Computed values

the reaction OCCH2CO* → CH2CO* + CO* on Ir(100); rev-vdW-DF2; C-C distance in the transition state (breaking bond) 2.15 Å; magnitude of the transition state's imaginary frequency (rigid slab) 400 cm-1; net Bader charge on the adsorbate in the transition state -0.49 e; zero-point correction to the forward barrier -0.07 eV
In_n cluster (n = 2) adsorbed on a 1T-phase SnS2 monolayer, most stable configuration found, no reaction with the surface; PBEsol (remark: the same calculation in r2SCAN+rVV10 missed its lab check); binding energy per atom against isolated adatoms (positive if bound) -0.10 eV; energy to detach one atom as an isolated adatom -0.19 eV; binding energy per atom against free atoms (positive if bound) 2.48 eV
bare β-Ga2O3(010), surface O atom (bonded to 2 Ga, and to Al of the adsorbate; 0.2 Å below the adsorbate-free surface's top heavy atom; one of 2 alike) beside reacted AlMe2(OiPr) (split into C4H10AlO (on Ga and O) and CH3 (on Ga)), coverage 0.73 per nm²; HSE06 ΔSCF on r2SCAN+rVV10 geometries (remark: its lab check passed, but had no case like this; the surface is metastable, as it has a lower form; other products may be lower); core-level O 1s binding energy (from the vacuum level of the adsorbate-free surface, calibrated to one measured line) 536.19 eV; core-level O 1s binding-energy shift (relative to the substrate's own line) -0.10 eV
In vacancy near the interface of Al2O3 on cation-terminated In0.5Ga0.5As(001), 9.3 Å into the In0.5Ga0.5As from interface 2, the lower cation-terminated (001) face of In0.5Ga0.5As against Al2O3, at a site bonded to 4 As; r2SCAN (remark: one site in one model; shallow levels aren't counted; the defect moves or rebonds away from this site); stable charge with the Fermi level at the VBM of In0.5Ga0.5As 1 e; stable charge with the Fermi level at the CBM of In0.5Ga0.5As -2 e
Al(MeCp)I2 adsorbed on Al-terminated D023-ZrAl3(110); optB88-vdW//rev-vdW-DF2 (remark: the same calculation in rev-vdW-DF2 missed its lab check; some starts fell apart, so it may be short-lived); adsorption energy (negative if bound) -2.51 eV; formation energy (against Al(s), CH4(g), HI(g) and H2(g)) 1.61 eV
β-Si3N4(0001) with 6.0 NH2 and 6.0 NH per nm², band of the scissor of NH2 bonded to Hf (mixed with the scissor of NH2 bonded to Si; one mode per cell) at the reacting site before the step N-Hf(NH2)(NMe2)2* + NH3 → N-Hf(NH2)2(NMe2)* + HNMe2 (earlier: Hf(NMe2)4 binds at N-H and loses NMe2 as HNMe2, then NH3 replaces the grafted group's NMe2 with NH2, releasing HNMe2), 1.5 nm² cell; r2SCAN+rVV10 (remark: not checked against measurements); infrared intensity (per cell, field normal to the surface) 6.2 km/mol
reactant complex of the gas-phase abstraction W((CH3)3CN)2(N(CH3)2)2 + CH3 → W((CH3)3CN)2(CH3NCH2)(N(CH3)2) + CH4, doublet state; PW6B95-D3(BJ)//ωB97X-D3(BJ) (remark: not checked against measurements); enthalpy at 298 K relative to the separated reactants -10.6 kJ/mol
O_i point defect near the interface of a-HfO2 on a-InGaZnO4, site in a-InGaZnO4 at 4.5 Å from interface no. 2, bound to 2 O in the +2 state and to 1 In plus 2 Zn in the -2 state, Fermi energy at the a-InGaZnO4 valence band edge, vs. O2 molecules; HSE06 (remark: one site in one model; the defect moves or rebonds away from this site; not converged with the cell's size; its depth differs with its charge; not checked against measurements); formation energy (charge -2) 4.96 eV
low-cristobalite SiO2(101) (single-silanol coverage: 4.9 nm⁻²), band of the bend of OH bonded to Si (mixed with the Si-O stretch of OH bonded to Si; motion of the slab's own bonds; 5 modes per cell) at the reacting site after the step Sn-O-H* + HfCl4 → Sn-O-HfCl3* + HCl (earlier: SnCl4 binds at O-H and loses Cl as HCl, then H2O replaces the grafted group's Cl with OH, releasing HCl (three times)), cell area 1.6 nm²; PBEsol (remark: not checked against measurements; the product may have lower forms); infrared intensity (per cell, field normal to the surface) 190 km/mol
a-In-Zn-O (cation ratio In:Zn = 1:2), O atom (bonded to 3 In and 2 Zn; 3.73 Å from the defect) at interstitial H (charge +1; as a hydroxyl; nearest metals Zn at 2.3 Å, In at 2.7 Å, Zn at 2.8 Å, In at 2.9 Å and Zn at 3.0 Å); r2SCAN (remark: such values missed their lab check; a learned potential made the glass; includes a lasting rearrangement of the glass); quadrupole coupling C_Q of ¹⁷O 2.32 MHz; field-gradient asymmetry η 0.45
amorphous Ga-Zn oxide (Ga:Zn = 5:1), Zn atom (neighbours O at 1.95, 2.13, 2.26, 2.28, 2.32 and 2.39 Å; nearest metal Ga at 3.11 Å), defect-free, quenched sample 5; LAK ΔSCF on r2SCAN geometries (remark: not checked against measurements; a learned potential made the glass); core-level Zn 2p binding-energy shift (relative to its element's mean in the defect-free film) 0.16 eV
epitaxial Al0.25Ga0.75As on GaAs(001) with no misfit strain relaxation, Ga atom (bonded to 3 As at 2.46 to 2.51 Å and 1 Ga at 2.49 Å; bonded to the added Ga; 6.5 Å into the Al0.25Ga0.75As from the interface) at Ga on As's site (charge -1; spin moment 1 μB; 4.9 Å into the Al0.25Ga0.75As from the interface) in a stack; r2SCAN ΔSCF on HSE06 geometries (remark: atoms' shifts narrowly missed their lab check; one small model of the interface; the alloy is an ordered stand-in; the mean of any spin-split line; not converged with the cell's size); core-level Ga 2p binding-energy shift (relative to the same atom without the defect) -0.82 eV
gaseous HfEt(NMe2), name: (dimethylamido)(ethyl)hafnium; binary-encounter-Bethe (BEB) theory on G0W0 levels//ωB97X-D3(BJ) (remark: not checked against measurements; the spin-orbit correction may lower a closed shell slightly too much); electron-impact ionization rate coefficient (Maxwellian electrons, kT = 2 eV) 2.9e-15 m³/s; electron-impact ionization rate coefficient (Maxwellian electrons, kT = 3 eV) 1.3e-14 m³/s; electron-impact ionization rate coefficient (Maxwellian electrons, kT = 5 eV) 5.1e-14 m³/s; electron-impact ionization rate coefficient (Maxwellian electrons, kT = 10 eV) 1.9e-13 m³/s
Al(N(CH3)2) adsorbed on Al/Rh-terminated RhAl(110) precovered with 11.9 Al per nm², surface cell area 1.01 nm²; optB88-vdW//rev-vdW-DF2 (remark: the same calculation in rev-vdW-DF2 missed its lab check on clean surfaces); formation energy (against Al(s), CH4(g), NH3(g) and H2(g)) 0.50 eV; change in adsorption energy from the clean surface (positive if weaker) 0.70 eV
an extra Ni atom in amorphous Hf2Si2O5N2, Fermi level at mid-gap; DD-PBE0 on r2SCAN geometries (remark: not checked against measurements; a learned potential made the glass); most stable charge state 2 e
interstitial H in amorphous In-Ga-Sn-Zn oxide (In:Ga:Sn:Zn = 2:1:1:2), mean value over the sites; DD-PBE0 + transition-state theory with r2SCAN prefactors (remark: a learned potential made the glass; not checked against measurements; only 9 of 18 sites gave a value; in r2SCAN it would probably ionise first at some sites; a larger cell would probably lower r2SCAN's barrier at most sites); log10 of the lowest-barrier hop's rate per second (charge -1, from H on metal to a hydroxyl, at 100 °C) -1.3; log10 of the lowest-barrier hop's rate per second (charge -1, from H on metal to a hydroxyl, at 250 °C) 2.8; log10 of the lowest-barrier hop's rate per second (charge -1, from H on metal to a hydroxyl, at 400 °C) 5.2